DFT results

| compound | symmetry | theory | result |
|---|---|---|---|
| Pt₆Cu₅Au | Immm, #71 | r2SCAN | interband ε2 at 3 eV 12; interband ε2 at 5 eV 4.8 |
| lithium | Fm3̄m, #225 | r2SCAN | interband ε2 at 0.5 eV 0.00; interband ε2 at 0.75 eV 0.00; interband ε2 at 1 eV 0.00; interband ε2 at 1.25 eV 0.00; interband ε2 at 1.5 eV 0.00; interband ε2 at 2 eV 0.00 |
| MgSn₃Se₄ | R3̄m, #166 | r2SCAN+rVV10 | interband ε2 at 3 eV 22; interband ε2 at 5 eV 5.8 |
| MgIr | Pm3̄m, #221 | r2SCAN | interband ε2 at 0.5 eV 11; interband ε2 at 0.75 eV 3.7; interband ε2 at 1 eV 2.1; interband ε2 at 1.25 eV 2.6; interband ε2 at 1.5 eV 6.1; interband ε2 at 2 eV 3.8 |
| ScAu₄Si₂ | Cmmm, #65 | r2SCAN | interband ε2 at 0.5 eV 63; interband ε2 at 0.75 eV 46; interband ε2 at 1 eV 31; interband ε2 at 1.25 eV 22; interband ε2 at 1.5 eV 19; interband ε2 at 2 eV 17 |
| CaLa₃Ir₈ | R3m, #160 | r2SCAN | interband ε2 at 3 eV 14; interband ε2 at 5 eV 8.7 |
| Sr₂MgGa₂ | C2/m, #12 | r2SCAN | interband ε2 at 0.5 eV 41; interband ε2 at 0.75 eV 28; interband ε2 at 1 eV 26; interband ε2 at 1.25 eV 22; interband ε2 at 1.5 eV 20; interband ε2 at 2 eV 17 |
| AuTi₃S₆ | R3̄, #148 | r2SCAN | interband ε2 at 0.5 eV 12; interband ε2 at 0.75 eV 8.4; interband ε2 at 1 eV 12; interband ε2 at 1.25 eV 14; interband ε2 at 1.5 eV 15; interband ε2 at 2 eV 8.2 |
| CaRhAs₂ | P4/nmm, #129 | r2SCAN | interband ε2 at 0.5 eV 63; interband ε2 at 0.75 eV 32; interband ε2 at 1 eV 21; interband ε2 at 1.25 eV 21; interband ε2 at 1.5 eV 12; interband ε2 at 2 eV 11 |
| Pd₂InSb | P6̄m2, #187 | r2SCAN | interband ε2 at 0.5 eV 19; interband ε2 at 0.75 eV 23; interband ε2 at 1 eV 34; interband ε2 at 1.25 eV 23; interband ε2 at 1.5 eV 15; interband ε2 at 2 eV 14 |
| Sr₂Ni₂Si | R3̄m, #166 | r2SCAN+rVV10 | interband ε2 at 0.5 eV 22; interband ε2 at 0.75 eV 11; interband ε2 at 1 eV 16; interband ε2 at 1.25 eV 16; interband ε2 at 1.5 eV 8.8; interband ε2 at 2 eV 6.8 |
| LaPt₂Al | P6₃/mmc, #194 | r2SCAN | interband ε2 at 3 eV 14; interband ε2 at 5 eV 6.0 |
| CuAuGa2 | Imm2 | r2SCAN | interband ε2 at 0.5 eV 15; interband ε2 at 0.75 eV 19; interband ε2 at 1 eV 24; interband ε2 at 1.25 eV 67; interband ε2 at 1.5 eV 54; interband ε2 at 2 eV 33 |
| Ta₃Mo | Cmmm, #65 | r2SCAN | interband ε2 at 0.5 eV 80; interband ε2 at 0.75 eV 43; interband ε2 at 1 eV 23; interband ε2 at 1.25 eV 15; interband ε2 at 1.5 eV 14; interband ε2 at 2 eV 15 |
| YAu₃Ga₂ | C2/m, #12 | r2SCAN | interband ε2 at 3 eV 11; interband ε2 at 5 eV 6.7 |
| Ba₂AgAu₄Zn₃ | P4̄m2, #115 | r2SCAN | interband ε2 at 3 eV 4.5; interband ε2 at 5 eV 5.6 |
| Hf4ZnN2 | Cmcm | r2SCAN | interband ε2 at 0.5 eV 32; interband ε2 at 0.75 eV 26; interband ε2 at 1 eV 19; interband ε2 at 1.25 eV 23; interband ε2 at 1.5 eV 24; interband ε2 at 2 eV 16 |
| Sc₄Ir₅Al | P4/mmm, #123 | r2SCAN | interband ε2 at 0.5 eV 84; interband ε2 at 0.75 eV 70; interband ε2 at 1 eV 70; interband ε2 at 1.25 eV 38; interband ε2 at 1.5 eV 23; interband ε2 at 2 eV 16 |
| Sr3MgIn | Cmcm | r2SCAN | interband ε2 at 3 eV 4.9; interband ε2 at 5 eV 1.7 |
| Ta₆Nb | R3̄, #148 | r2SCAN | interband ε2 at 0.5 eV 22; interband ε2 at 0.75 eV 8.5; interband ε2 at 1 eV 7.3; interband ε2 at 1.25 eV 7.9; interband ε2 at 1.5 eV 7.7; interband ε2 at 2 eV 6.5 |
| Sc₆As₂TeS₃ | C2/m, #12 | r2SCAN | interband ε2 at 0.5 eV 63; interband ε2 at 0.75 eV 22; interband ε2 at 1 eV 8.5; interband ε2 at 1.25 eV 6.1; interband ε2 at 1.5 eV 5.1; interband ε2 at 2 eV 6.3 |
| Y2ZrPd3Al3 | Amm2 | r2SCAN | interband ε2 at 3 eV 12; interband ε2 at 5 eV 8.8 |
| Ba₂Pd₄Ga₃Sn | P4̄m2, #115 | r2SCAN | interband ε2 at 3 eV 5.1; interband ε2 at 5 eV 6.1 |
| Pt₁₂Al₃Sb | P4/mmm, #123 | r2SCAN | interband ε2 at 0.5 eV 29; interband ε2 at 0.75 eV 18; interband ε2 at 1 eV 23; interband ε2 at 1.25 eV 35; interband ε2 at 1.5 eV 36; interband ε2 at 2 eV 41 |